Simulation summary

[GGA-PBEsol] sodium rhodium sulfide (NaRhS2) [P-3m1], (11-20) surface plane, 10.8 Å film: surface energy = 1.11 J/m2
[SevenNet-l3i5 (machine-learned potential)] cadmium gallium oxide (CdGa4O7) [C2/c]: bulk modulus = 108 GPa